Simulation summary

Mg2Zr4CN [P-3m1] was studied in r2SCAN-L, where its electronic density of states near the Fermi level (within about 0.2 eV) equals 0.671 states/eV per atom.

TaNiAgAl [F-43m] was studied in HSE06 (remark: without LO-TO splitting), where its ω_max(Γ) equals 305 1/cm.

C8H26Al2N4 [P-1] ((001)-plane biaxial strain: +2%) was studied in HSE06+D3, where its average volume per atom equals 8.5 A^3/atom.

Within MS-PBEl, SnMoSeTe3 [P-6m2] is found to have an electronic density of states near the Fermi level (within about 0.4 eV) of 0.310 states/eV per atom.

CsRhS2 [R3m] was studied in PBEsol, where its c33 equals 108.4 GPa, its c44 equals 31.16 GPa, its Poisson's ratio (Voigt–Reuss–Hill average) equals 0.278, its longitudinal wave velocity of the polycrystalline aggregate equals 4.589 km s⁻¹, its transverse acoustic velocity vT in polycrystalline form equals 2.544 km s⁻¹ and its Debye temperature (elastic) equals 302.7 K.

Cs2LiRhF6 [P-3m1] (uniaxial ε_[11-20] = +2%, ε⊥ = 0) was studied in EV93 (remark: doubtful), where its CBM effective mass equals 7.39 m_0.

Within PBEsol, YZrCo2 [P4/mmm] is found to have a calculated bandgap energy of 0.00 eV.

PtSi2 [Pnnm] (constrained to the PtGe2 lattice) was studied in PBEsol, where its Debye temperature (elastic) equals 349.1 K.